When Pb3Cd4S5Se2 (P1) is calculated with r2SCAN0, the calculated widest gap near the Fermi level is 2.158 eV and the calculated gap between filled and empty levels is 2.158 eV.

When an YTaN2O(110) slab (Pmc21, #26) (9.4 Å thick layer) is calculated with SevenNet-l3i5 (machine-learned potential), the surface energy is 1.2 J/m².

We ran DFT (PBEsol) on Ru_In⁰ in Ru2InSn (P4/mmm, #123) (cell size N_atoms = 32) and found that its density of states within about 0.4 eV of the Fermi level is 0.644 states/eV per atom.

We ran DFT (r2SCAN) on Sn substituting for Bi (9-fold site) in Sr5Bi3O (Fmmm) (1 in 12) and found that its density of states within about 0.4 eV of the Fermi level is 0.171 states/eV per atom.

When a neutral C-on-N antisite in MnHgC4N4S4 (P1) (28-atom cell) is calculated with DFT (PBEsol) (remark: doubtful: it relaxed to a cell whose proportions differ from the given one's by over 8%), the calculated widest gap near the Fermi level is 0.705 eV and the calculated gap between filled and empty levels is 0.705 eV.

When a Pd8Al(001) slab (I4/mmm, #139) (7.7 Å thick layer) is calculated with MACE-MPA-0 (machine-learned potential), the surface energy is 1.6 J/m².

When a SrIrIn2(001) slab (Cmcm, #63) (4.0 Å thick layer) is calculated with DFT (r2SCAN), the surface energy is 0.9 J/m².

We ran r2SCAN+SOC on Zn_Zr⁰ in Hf3Zr3ZnBi2 (P31m, #157) (27-atom supercell, referenced to the pure elements) (remark: doubtful: it includes the strain energy of another functional's geometry) and found that its formation energy is 2.0 eV.